Simulation summary

Q: What does DFT-r2SCAN give for a C vacancy with added 3 H near the interface of SiO2 on the polar faces of 4H-SiC (3.8 Å into the 4H-SiC from interface 1, the Si face, (0001), of 4H-SiC against SiO2) (remark: one site in one model; the same calculation in HSE06 missed its lab check)?
A: The position of the +1/0 charge transition level relative to the valence-band maximum of 4H-SiC is 1.58 eV and the position of the 0/-1 charge transition level relative to the valence-band maximum of 4H-SiC is 2.14 eV.